Computed values

Crystal & Space group & Functional & Volume [Å³/atom] \\
\hline
orthorhombic MoReS$_2$Te$_2$ & Imm2, #44 & r2SCAN meta-GGA & 22 \\
orthorhombic Pd$_5$Si$_3$ & Cmmm, #65 & r2SCAN meta-GGA & 14 \\